Calculated properties

Q: What does PET-MAD-S 1.6 (machine-learned potential) give for orthorhombic LaPS (Pnma) (+1.5% [100] uniaxial strain)?
A: The atomic volume is 23.8 Å³/atom.

Q: What does optB88-vdW+U give for rhombohedral WMn3O6 (R-3) (remark: not the ground state)?
A: The strong optical absorption onset E_onset at 10 μm⁻¹ is 2.037 eV, the spectral reflectance at 589 nm is 26.04 %, the index of refraction n for 589 nm light is 2.948, the 589 nm extinction coefficient is 0.597, the index of refraction n for 193 nm light is 2.125 and the 193 nm extinction coefficient is 0.835.